Computed values

Heusler Pd2MnAl(100) slab (Fm-3m, #225), terminated by 2 Pd over MnAl and, on the other side, terminated by MnAl over 2 Pd / DFT-r2SCAN / γ_avg 1.85 J/m^2 / mean tensile surface stress averaged over in-plane directions 2.6 N/m